Calculated properties

Compound  Symmetry  Method  Hill shear modulus [GPa]  Young's modulus (Voigt–Reuss–Hill average) [GPa]  C$_{11}$ [GPa]  C$_{12}$ [GPa]  C$_{13}$ [GPa]
SrNa$_{2}$AsF  P4/mmm  PBEsol  30.27  72.74  92.85  19.55  14.33